DFT results

| compound | space group | theory | DOS within ~0.2 eV of EF [states/eV per atom] | mean Fermi speed [10⁵ m/s] |
|---|---|---|---|---|
| AlCuNBr | R3m, no. 160 | DFT (PBE) | 0.404 | 2.587 |